DFT results

When the wet-etch step in which aqueous OH⁻ breaks the Sn-O bond of the SnO2 cluster model Sn(OH)3-OSn(OH)3 (microsolvated by 4 additional H2O, c(etchant) = 1 mol/L, bond hydrolysis) is calculated with ωB97M-V/SMD//B3LYP-D4 (remark: this method missed its lab check; the change with temperature is unreliable; the metal has fewer neighbors than in many solids, so may react far more easily than its film; the metal may hold too few waters; ωB97M-V's barriers on metals are below measured ones; forms with a further bridge, which can be much lower, were left out), the activation free energy at 80 °C (largest rise from the reactants or any earlier minimum) is 45.2 kJ/mol and the log10 of the Eyring rate constant per bond (s⁻¹) at 80 °C and 1 M etchant is 6.2.
We ran r2SCAN on an O atom (bonded to 2 In, 1 Ga and 1 Zn; 3.45 Å from the defect) at interstitial H (charge +1; as a hydroxyl; nearest metals In at 2.7 Å, In at 2.7 Å, Ga at 2.9 Å, In at 3.6 Å and Ga at 4.0 Å) in amorphous InGaZnO4 of low density (5.53 g/cm³) (remark: such values missed their lab check; a learned potential made the glass) and found that its ¹⁷O quadrupolar coupling constant C_Q is -3.20 MHz and its η (EFG) is 0.06.
When the GeH2(NH2) + H⁻ channel of DEA to gaseous GeH3(NH2) is calculated with r²SCAN-D4//ωB97X-D3(BJ) (remark: not checked against measurements), the 0 K thermochemical limit for the reaction is 2.60 eV.
When dissociative electron attachment to gas-phase SiFI3 yielding SiFI2⁻ + I is calculated with ωB97M-V//ωB97X-D3(BJ) (remark: not checked against measurements), the 0 K thermochemical limit for the reaction is -0.26 eV.
We ran r²SCAN + transition-state theory on interstitial H in a non-crystalline In-Ga-Zn mixed oxide (In:Ga:Zn = 4:2:3 by moles of metal) (168-atom supercell, sample 2) (remark: a learned potential made the glass; the activation energy is too high, to judge by measurements) and found that its activation energy of diffusion for the defect in the +1 charge state, 100–400 °C is 1.47 eV and its log10 of the pre-exponential factor of the diffusion coefficient in cm²/s, q = +1, from 100 to 400 °C is -0.6.
We ran r²SCAN+rVV10//rev-vdW-DF2 on the reaction Mo(N(CH3)2)* → Mo* + N(CH3)2* on Si-terminated hexagonal MoSi2(10-11) (remark: the same calculation in rev-vdW-DF2 missed its lab check; the saddle has no imaginary mode on a rigid slab) and found that its activation barrier relative to the adsorbed reactant is 0.86 eV.
When an O atom (bonded to 3 In and 1 Zn; 3.29 Å from the defect) at interstitial H (charge -1; as H on metal; nearest metals In at 1.7 Å, In at 2.1 Å, In at 3.1 Å, In at 3.5 Å and Ga at 4.0 Å) in amorphous InGaZnO_x (In/Ga/Zn molar ratio 3/1/1) is calculated with r2SCAN (remark: not checked against measurements; a learned potential made the glass; usually not the lowest form at this charge; includes a lasting rearrangement of the glass; without the cell's charged background, about 0.2 eV higher per unit of positive charge; with the core hole its sign may differ), the O 1s XPS binding energy shift (initial-state approximation) referenced to the mean of all O sites in the defect-free film is -0.04 eV and the ΔEB(O 1s, initial state) with respect to the same site in the defect-free cell is -0.09 eV.
We ran rev-vdW-DF2 + harmonic transition-state theory on inward diffusion of O at the Al/Co-terminated CoAl(110) surface (the most weakly bound atom of an adsorbed layer of 10.3 O atoms/nm² (7 per cell), with the others left on the surface, from its most stable site on the surface to that up to 2.15 Å deep) (remark: not checked against measurements; magnetic, but relaxed without spin) and found that its log10 k (k in s⁻¹) at 200 °C is -0.5, its log10 k (k in s⁻¹) at 300 °C is 1.8 and its log10 k (k in s⁻¹) at 400 °C is 3.5.
When an O atom (bonded to O and Si of the surface; accepting an H bond from O) of adsorbed atomic O on low-cristobalite SiO2 (101) facet carrying trimethylsilyloxy groups at 2.4/nm² and OH at 2.4/nm² (coverage 0.61 × 10¹⁴ cm⁻²) is calculated with r²SCAN on r²SCAN+rVV10 geometries (remark: one of several forms of this termination; at best metastable, as a reacted form is lower; a bond of the surface opens; less sure, as electrons probably drifted into a level that the hole pulls down), the final-state Bader charge of O, including the core-hole charge is -0.47 e and the adsorbate's uptake of Bader electrons in response to core ionisation (overstates the charge transfer) is 0.65.
We ran r²SCAN+rVV10 on the reaction MoCp2H2 → MoH2(C5H5)* + C5H5* (MoCp2H2 = bis(cyclopentadienyl)dihydridomolybdenum) on bare (111) face of platinum (slab cell with a surface area of 1.07 nm²) (remark: not checked against measurements; its electronic state is in doubt; the path was followed in a higher electronic state) and found that its ΔE, separated reactants → adsorbed products is -4.01 eV.
When a Zn atom (bonded to 4 O; 3.64 Å from the defect) at an O vacancy holding two H (charge 0; as two H on metals; the missing O was bonded to 3 In and 1 Ga; nearest metals Ga at 1.9 Å, In at 2.3 Å, In at 2.3 Å, In at 2.4 Å and In at 3.5 Å) in amorphous InGaZnO_x (In/Ga/Zn molar ratio 5/1/3) is calculated with LAK on r²SCAN geometries (remark: such values missed their lab check; a learned potential made the glass), the nuclear quadrupole coupling constant C_Q of ⁶⁷Zn is 26.8 MHz.
When N_O in amorphous In-Ga-Zn-O (In:Ga:Zn = 1:1:4) (charge +1, as N bonded to an O, with O bonded to Ga at 1.83 Å, Zn at 2.43 Å, and N bonded to Ga at 1.93 Å, Zn at 1.93 Å, Ga at 1.95 Å) is calculated with r2SCAN (remark: a learned potential made the glass), the d_O-N is 1.497 angstrom, the highest harmonic wavenumber of the defect with the host atoms frozen is 877 1/cm, the atoms-in-molecules (AIM) charge on that oxygen atom is -0.89 e and the atoms-in-molecules (AIM) charge on that nitrogen atom is -0.92 e.
We ran scalar-relativistic Hartree-Fock on an isolated pair of neutral In and W atoms (lowest electronic state found, head-on collision, by centre-of-mass energy) (remark: not checked against measurements; lacks spin-orbit coupling, which matters here) and found that its distance of closest approach r0 at E = 1 eV is 2.373 angstrom, its distance of closest approach r0 at E = 3 eV is 2.159 angstrom, its distance of closest approach r0 at E = 10 eV is 1.862 angstrom, its distance of closest approach r0 at E = 30 eV is 1.567 angstrom and its distance of closest approach r0 at E = 100 eV is 1.249 angstrom.
When the gas-phase dissociative ionization e⁻ + AlEt2Cl → AlEtCl + C2H5⁺ + 2 e⁻ is calculated with CCSD(T)//ωB97X-D3(BJ) (remark: not checked against measurements), the 0 K thermochemical limit for the reaction is 11.38 eV.
We ran r²SCAN with spin–orbit coupling on beta′-AgZn (Pm-3m) (remark: not checked against measurements) and found that its ballistic conductance per unit area across the (001) plane is 0.917 ×10¹⁵ S/m², its ballistic conductance per unit area across the (110) plane is 0.897 ×10¹⁵ S/m², its ballistic conductance per unit area across the (111) plane is 0.951 ×10¹⁵ S/m² and its orientation-averaged ballistic conductance per unit area is 0.919 ×10¹⁵ S/m².
We ran PBEsol + Boltzmann transport with a constant mean free path on NaTl-type LiZn (Fd-3m) (cell and coordinates from the r²SCAN meta-GGA) (remark: the same calculation in r2SCAN missed its lab check) and found that its apparent carrier concentration from the magnitude of the mean Hall coefficient at 295 K is 12.3 ×10²² cm⁻³ and its Hall mobility μH at 295 K per nanometer of mean free path is 0.595 cm² V⁻¹ s⁻¹.